Simulation summary

We ran r2SCAN on neutral Va(O) in tetragonal ZrSiO4 (zirconium silicate) (I41/amd) and found that its change of the net moment by a vacancy is 0.00 μB.